First-principles data

1. the gas-phase ligand exchange Rh(C2H4)2(acac) + GeH4 → RhH(C2H4)2 + GeH3OC(CH3)(CHC(CH3)(O)), acac: acetylacetonate: r2SCAN-D4//ωB97X-D3(BJ) (remark: not checked against measurements; a far lower saddle may exist) relative enthalpy ΔH of the singlet TS in step 2 of 2 at 298 K (separated reactants as zero) 125.5 kJ/mol
2. gas-phase protolysis WHCp2F + HF → WCp2F2 + H2: r2SCAN-D4//ωB97X-D3(BJ) (remark: the same calculation in ωB97M-V missed its lab check on activation energies; DFT didn't confirm the whole path; part of the path wasn't followed, so the barrier may be higher) relative enthalpy ΔH of the singlet TS at 298 K (separated reactants as zero) 122.9 kJ/mol
3. metathesis reaction Hf(CH3O)4 + SiH2Cl2 → Hf(CH3O)3Cl + SiH2ClOCH3 in the gas phase: PBE0-D3(BJ)//ωB97X-D3(BJ) (remark: not checked against measurements) relative enthalpy ΔH of the singlet TS in step 2 of 2 at 298 K (separated reactants as zero) -26.3 kJ/mol
4. metathesis reaction IrCl3 + SiH2Cl2 → IrHCl2 + SiHCl3 in the gas phase: r2SCAN-D4//ωB97X-D3(BJ) (remark: not checked against measurements; strong spin-orbit coupling is left out) enthalpy of the transition state at 298 K relative to the separated reactants for step 2 of 2 on the triplet pathway -98.5 kJ/mol